| compound | functional | remark | result |
|---|---|---|---|
| As2Se3(010)/PbSe(110) stack | r2SCAN+rVV10 with HSE06 band edges | this method missed its lab check | electron barrier from PbSe into As2Se3 0.60 eV |
| PbTe(100)/Li2CN2(101) stack | r2SCAN+rVV10 with HSE06 band edges | this method missed its lab check | electron barrier from Li2CN2 into PbTe -3.51 eV |
| CaAgAs(10-10)/Y3TaO7(110) stack | r2SCAN+rVV10 with HSE06 band edges | this method missed its lab check | electron barrier from Y3TaO7 into CaAgAs -0.93 eV |
| YOF(0001)/Ge4As2Te7(0001) stack | r2SCAN+rVV10 with HSE06 band edges | this method missed its lab check | electron barrier from Ge4As2Te7 into YOF 3.37 eV |
| HgF2(110)/Bi2O2Se(103) stack | r2SCAN+rVV10 with HSE06 band edges | - | electron barrier from Bi2O2Se into HgF2 -0.48 eV |
| BiOCl(001)/CuScO2(11-20) stack | r2SCAN+rVV10 with HSE06 band edges | this method missed its lab check | electron barrier from CuScO2 into BiOCl -3.29 eV |
| hexagonal MoS2(0001)/PbBr2(001) stack | r2SCAN+rVV10 with HSE06 band edges | this method missed its lab check | electron barrier from PbBr2 into MoS2 -0.65 eV |
| GaAs(111)B/PbBr2(001) stack | r2SCAN+rVV10 with HSE06 band edges | this method missed its lab check | electron barrier from PbBr2 into GaAs -0.03 eV |
| Bi2O2S(110)/GeSb2Te4(0001) stack | r2SCAN+rVV10 with HSE06 band edges | this method missed its lab check | electron barrier from GeSb2Te4 into Bi2O2S 0.53 eV |
| P3121 GeO2(10-11) on I41/a ZrGeO4(001) | r2SCAN+rVV10 with HSE06 band edges | this method missed its lab check | electron barrier from ZrGeO4 into GeO2 -0.18 eV |
| CuGaSe2(110)/Bi2GeO5(110) stack | r2SCAN+rVV10 with HSE06 band edges | this method missed its lab check | electron barrier from Bi2GeO5 into CuGaSe2 0.13 eV |
| BiOF(001)/MgF2(100) stack | r2SCAN+rVV10 with HSE06 band edges | this method missed its lab check | electron barrier from MgF2 into BiOF -3.04 eV |
| InP(110)/Bi4Si3O12(110) stack | r2SCAN+rVV10 with HSE06 band edges | this method missed its lab check | electron barrier from Bi4Si3O12 into InP -1.61 eV |
| Fm-3m PbS(100) on P213 ZrOS(100) | r2SCAN+rVV10 with HSE06 band edges | this method missed its lab check | electron barrier from ZrOS into PbS -1.46 eV |
| GeSb2Te4(0001)/Y3TaO7(110) stack | r2SCAN+rVV10 with HSE06 band edges | this method missed its lab check | electron barrier from Y3TaO7 into GeSb2Te4 -1.96 eV |
| PbF2(111)/ThOTe(001) stack | r2SCAN+rVV10 with HSE06 band edges | this method missed its lab check | electron barrier from ThOTe into PbF2 1.68 eV |
| MgO(100)/Pb2ZrTiO6(110) [perovskite (100)] stack | r2SCAN+rVV10 with HSE06 band edges | this method missed its lab check | electron barrier from Pb2ZrTiO6 into MgO 2.89 eV |
| Bi2In4S9(001)/GaSb(110) stack | r2SCAN+rVV10 with HSE06 band edges | this method missed its lab check | electron barrier from GaSb into Bi2In4S9 -0.40 eV |
| CoSb3(110)/CdZnTe2(100) [zincblende (110)] stack | r2SCAN+rVV10 with HSE06 band edges | this method missed its lab check | electron barrier from CdZnTe2 into CoSb3 0.00 eV |
| Si3Ge(112) [diamond structure (110)]/CuAlS2(110) stack | HSE06 | not checked against measurements | electron barrier from CuAlS2 into Si3Ge -0.82 eV |
| P-4m2 AlInAs2(001) [zincblende (100)] on I-42d MgGeP2(001) | r2SCAN+rVV10 with dielectric-dependent hybrid r2SCAN band edges | not checked against measurements | electron barrier from MgGeP2 into AlInAs2 -0.14 eV |
| Bi4Si3O12(110)/Y2O3(110) stack | r2SCAN+rVV10 with HSE06 band edges | this method missed its lab check | electron barrier from Y2O3 into Bi4Si3O12 -1.15 eV |
| Bi2Se3O10(100)/SrCaGe(001) stack | r2SCAN+rVV10 with HSE06 band edges | this method missed its lab check | electron barrier from SrCaGe into Bi2Se3O10 0.13 eV |
| BiAlO3(11-20)/SrTiO3(110) stack | r2SCAN+rVV10 with HSE06 band edges | - | electron barrier from SrTiO3 into BiAlO3 0.19 eV |
| I-43d Bi4Si3O12(110) on F-43m BeSe(110) | r2SCAN+rVV10 with HSE06 band edges | this method missed its lab check | electron barrier from BeSe into Bi4Si3O12 -0.86 eV |
| rhombohedral InSe(0001)/BiCuS2(100) stack | r2SCAN+rVV10 with HSE06 band edges | this method missed its lab check | electron barrier from BiCuS2 into InSe -0.76 eV |
| PbCl2(100)/Ba2SnO4(001) stack | r2SCAN+rVV10 with HSE06 band edges | this method missed its lab check | electron barrier from Ba2SnO4 into PbCl2 -0.76 eV |
| Bi2O2Se(103)/NaInSe2(10-14) stack | r2SCAN+rVV10 with HSE06 band edges | - | electron barrier from NaInSe2 into Bi2O2Se -0.80 eV |
| BiInO3(110)/CaSe(100) stack | r2SCAN+rVV10 with HSE06 band edges | - | electron barrier from CaSe into BiInO3 -0.36 eV |
| Pnma SrHfO3(010) on Fm-3m PbS(100) | r2SCAN+rVV10 with HSE06 band edges | this method missed its lab check | electron barrier from PbS into SrHfO3 2.72 eV |
| Bi4Si3O12(100)/SrTe(100) stack | r2SCAN+rVV10 with HSE06 band edges | this method missed its lab check | electron barrier from SrTe into Bi4Si3O12 -0.36 eV |
| PtAs2(110)/ScAlN2(010) [wurtzite (10-10)] stack | r2SCAN+rVV10 with HSE06 band edges | this method missed its lab check | electron barrier from ScAlN2 into PtAs2 -1.54 eV |